A sheet of monoclinic InSe (C2/m) (2 layers) was studied in PBE+D3(BJ), where its electron effective mass equals 0.33 electron masses. Within PBEsol, LaZnO2 (P4/mmm) (remark: doubtful: the cell and its end members may not have kept one structure) is found to have an energy of mixing from ZnO and LaO in the F-43m structure of -216.8 meV/atom. Within PBE, a neutral tantalum-on-copper antisite (Ta_Cu) in Ta₂CuAl (Pmmm, no. 47) (32-atom cell, from the pure elements) (remark: doubtful: it includes the strain energy of another functional's geometry) is found to have a formation energy of 0.45 eV. Within HSE06, SiGe₃ (P4̄m2, no. 115) is found to have a theoretical band gap of 0.90 eV. the Zr₂Co₂PSb(112̄0) surface (R3m, no. 160) (4.2 Å film) was studied in PBEsol, where its ionization energy equals 3.30 eV. Within PBE+D3(BJ), the InAlPAs(112̄0) surface (R3m, no. 160) (10.3 Å film) is found to have an electron affinity of 4.25 eV. The (010) surface of Li2TiO3 (C2/c) (4.3 Å film) was studied in revPBE, where its electron affinity equals 3.50 eV. the Cs₃RbBr₂I₂(101̄0) surface (R3̄m, no. 166) (6.0 Å film) was studied in PBEsol, where its mean distance to the nearest neighbour equals 3.459 Å, its distance between the film's outermost nuclei equals 7.705 Å and its shortest distance between two atoms equals 3.186 Å. Within LDA, the (10-10) surface of wurtzite AlN (P63mc) (8.1 Å film) is found to have a surface energy of 2.47 J/m². Within PBEsol, the (010) surface of Ge4S2SeTe (Cm) (4.0 Å film) is found to have a mean distance to the nearest neighbour of 2.499 Å, a distance between the film's outermost nuclei of 2.534 Å and a shortest distance between two atoms of 2.414 Å. Within PBE, a thin (111)-oriented layer of Ag₃Au (about 7 Å thick) is found to have a density of states within about 0.2 eV of the Fermi level of 0.502 states/eV per atom. the MgZnO₂(1 0 0) surface (Pmn2₁, no. 31) (5.0 Å film) was studied in PBE, where its surface energy equals 1.14 J/m². Within PBE0@PBE, a neutral hydrogen-site vacancy (V_H) in CsCl-type caesium hydride (Pm3̄m, no. 221) (32-atom cell) is found to have a theoretical widest gap near the Fermi level of 2.271 eV, a theoretical gap between filled and empty levels of 1.563 eV, a net spin moment of the cell of 1 μB and a largest spin moment on one atom of 0.008 μB. In the lab, CsH (Fm-3m) shows a band gap of 4.4 eV (at zero pressure). Within SevenNet-l3i5 (machine-learned potential), a neutral nitrogen-site vacancy (V_N) (site 2 of 2) in phenacite-type germanium(IV) nitride (28-atom cell, Ge-rich) is found to have a formation energy of 1.93 eV. Within PBE, the (010) surface of Ge3Si2C (Cm) (3.6 Å film) is found to have an ionization energy of 5.01 eV. Within PBEsol, a (0 1 0)-oriented surface of BiSeI (bismuth selenide iodide) (Pnma, no. 62) (6.3 Å film) (remark: doubtful: it includes the strain energy of another functional's geometry) is found to have a surface energy of 0.43 J/m².